formula	symmetry	system	functional	remark	result
WTi2	C2/m	-	SevenNet-l3i5 (machine-learned potential)	-	heat of formation -0.13 eV/atom
Ba2OsInO6	Fm-3m	-	HSE06	not the ground state	lowest q = 0 optical phonon frequency ν_opt (minus sign if imaginary) 57.55 cm⁻¹
Na2SrPbI6	R3	-	PBEsol	-	hole effective mass (harmonic mean over directions) 1.618 m₀; isotropic shear modulus μ (Hill approximation) 5.02 GPa; Young's modulus (Voigt–Reuss–Hill average) 13.62 GPa; second-order elastic constant C11 21.12 GPa; second-order elastic constant C12 12.31 GPa
SnGa2ZnN4	I-4	-	r²SCAN	-	calculated Eg (direct) 1.121 eV
nickel carbodiimide (NiCN2)	P-6m2	-	LDA	doubtful: it includes the strain energy of another functional's geometry	heat of formation 0.07 eV/atom
Li3CeBi2	P-3m1	-0.75% biaxial strain in the (10-10) plane	PBEsol	without LO-TO splitting	highest phonon wavenumber at q = 0 (without LO–TO splitting) 373 cm⁻¹
Pb2CsFrF6	Fm-3m	biaxially strained by -2.4% in the (111) plane, cell otherwise fixed	r²SCAN	-	strain energy 8.635 meV/atom; average in-plane normal stress (+ tensile, − compressive) -2.679 GPa
PtPdZnSi2	C2	-	r2SCAN-L	-	mean atomic volume 16.3 Å3/atom
BiLi2CsBr6	R-3	-	r²SCAN	-	hole effective mass (harmonic mean over directions) 2.321 m₀
BiAlSb2S6	R3m	-	M08-HX	-	calculated Eg (direct) 3.237 eV
Ca2PF	Pmmn	+2% biaxial strain in the (001) plane	HSE06	-	calculated energy gap 2.04 eV
Ti2GeSi	Amm2	-	r²SCAN	-	D(E) averaged from about 0.4 eV below to about 0.4 eV above EF 0.464 states/eV per atom
lead(IV) sulfide (PbS2)	I4/mcm	-	TPSS	-	mean atomic volume 23.6 Å3/atom
Ga2AgCaGe	I4mm	-	r2SCAN+rVV10	-	D(E) averaged from about 0.2 eV below to about 0.2 eV above EF 0.207 states/eV per atom
CdHg3ZnS5	R3m	at 0.5 GPa	r²SCAN	-	mean atomic volume 24.4 Å3/atom
CsAlS2	C2/c	+0.8% uniaxial strain along [010]	PBEsol	without LO-TO splitting	highest phonon wavenumber at q = 0 (without LO–TO splitting) 518 cm⁻¹
SrCa5Ge2O2	I4/mmm	-	HSE06	-	calculated energy gap 0.31 eV
NiMoSi2	P4/nmm	-	PBEsol	-	bulk modulus B 209 GPa
Pt3Nb	P6_3/mmc	-	HSE06	-	calculated energy gap 0.00 eV
AlZn2PdY4	R-3m	-	PBEsol	-	bulk modulus B 74 GPa
Sn2CaS3	P-3m1	-	LDA	-	lowest q = 0 optical phonon frequency ν_opt (minus sign if imaginary) 62.86 cm⁻¹
AgPdCa	Imma	-	r²SCAN	-	mean atomic volume 20.1 Å3/atom
HgCd2ZnSe4	Pmm2	-	r²SCAN	-	heat of formation -0.64 eV/atom
Al2RhTi	P4mm	-	PBEsol	-	second-order elastic constant C44 112.7 GPa